Simulation summary

When Im-3 IrSb3(110) on F-43m BP(110) is calculated with r2SCAN+rVV10 with HSE06 band edges, the valence-band edge of IrSb₃ above that of BP is 0.96 eV and the conduction-band edge of IrSb₃ above that of BP is -0.29 eV.
We ran r2SCAN+rVV10 with HSE06 band edges on Amm2 BaTiO3(100) on Cmcm BaZnOS(010) and found that its valence-band edge of BaTiO₃ above that of BaZnOS is -0.80 eV and its conduction-band edge of BaTiO₃ above that of BaZnOS is -0.67 eV.
When Pnnm FeSe2(101) on Fm-3m GeTe(100) is calculated with r2SCAN+rVV10 with HSE06 band edges, the valence-band edge of FeSe₂ above that of GeTe is -0.67 eV and the conduction-band edge of FeSe₂ above that of GeTe is 0.62 eV.
When a tetragonal AgInS₂(101)/tetragonal ZnGeAs₂(101) stack, coincidence cell 2 is calculated with HSE06 (remark: this method missed its lab check), the valence-band edge of AgInS₂ above that of ZnGeAs₂ is -0.40 eV and the conduction-band edge of AgInS₂ above that of ZnGeAs₂ is 0.01 eV.
When a chalcopyrite-type ZnSnSb₂(110)/orthorhombic FeSe₂(001) stack is calculated with r2SCAN+rVV10 with HSE06 band edges, the valence-band edge of ZnSnSb₂ above that of FeSe₂ is 0.74 eV and the conduction-band edge of ZnSnSb₂ above that of FeSe₂ is -0.51 eV.
When Fd-3m ZnAl2S4(100) on Ia-3 In2O3(100) is calculated with r2SCAN+rVV10 with HSE06 band edges (remark: this method missed its lab check), the valence-band edge of ZnAl₂S₄ above that of In₂O₃ is 0.73 eV and the conduction-band edge of ZnAl₂S₄ above that of In₂O₃ is 1.54 eV.
We ran r2SCAN+rVV10 with HSE06 band edges on a rhombohedral Bi₂Te₂Se(0001)/orthorhombic Sb₂S₃(100) stack (remark: this method missed its lab check) and found that its valence-band edge of Bi₂Te₂Se above that of Sb₂S₃ is 0.21 eV and its conduction-band edge of Bi₂Te₂Se above that of Sb₂S₃ is -1.34 eV.
When an orthorhombic BaSiN₂(010)/orthorhombic ZnAs(010) stack is calculated with r2SCAN+rVV10 with HSE06 band edges, the valence-band edge of BaSiN₂ above that of ZnAs is 0.38 eV and the conduction-band edge of BaSiN₂ above that of ZnAs is 3.60 eV.
When a chalcopyrite AgAlTe₂(101)/rhombohedral Bi₂GeTe₄(0001) stack is calculated with r2SCAN+rVV10 with HSE06 band edges (remark: this method missed its lab check), the valence-band edge of AgAlTe₂ above that of Bi₂GeTe₄ is -0.09 eV and the conduction-band edge of AgAlTe₂ above that of Bi₂GeTe₄ is 1.76 eV.
We ran r2SCAN+rVV10 with HSE06 band edges on a hexagonal K₃Sb(0001)/4H SiC(0001)A stack and found that its valence-band edge of K₃Sb above that of SiC is 0.22 eV and its conduction-band edge of K₃Sb above that of SiC is -2.05 eV.
When a trigonal CaMg₂Bi₂(0001)/hexagonal CaIn₂P₂(0001) stack is calculated with r2SCAN+rVV10 with HSE06 band edges (remark: this method missed its lab check), the valence-band edge of CaMg₂Bi₂ above that of CaIn₂P₂ is 0.40 eV.
When F-43m InAs(100) on F-43m AlSb(100), fit 2 is calculated with HSE06, the valence-band edge of InAs above that of AlSb is -0.19 eV. Experiment gives the interface of AlSb with InAs a valence band offset of 0.18 eV (AlSb's edge is the higher, (001) face).
When a tetragonal InGaP₂(001) [zincblende (100)]/cubic GaP(100) stack, coincidence cell 2 is calculated with r2SCAN+rVV10 (remark: not checked against measurements), the valence-band edge of InGaP₂ above that of GaP is 0.15 eV.
We ran r2SCAN+rVV10 with HSE06 band edges on a monoclinic ZrS₃(001)/cubic C(110) stack and found that its valence-band edge of ZrS₃ above that of C is 0.16 eV and its conduction-band edge of ZrS₃ above that of C is -3.19 eV.
We ran r2SCAN+rVV10 with HSE06 band edges on a monoclinic Ca₃V₂O₈(100)/orthorhombic FeSe₂(001) stack and found that its valence-band edge of Ca₃V₂O₈ above that of FeSe₂ is -3.05 eV and its conduction-band edge of Ca₃V₂O₈ above that of FeSe₂ is 0.41 eV.
We ran r2SCAN+rVV10 with HSE06 band edges on I-42d ZnGeP2(100) on F-43m GaP(100), fit 2 (remark: not checked against measurements) and found that its valence-band edge of ZnGeP₂ above that of GaP is 0.11 eV.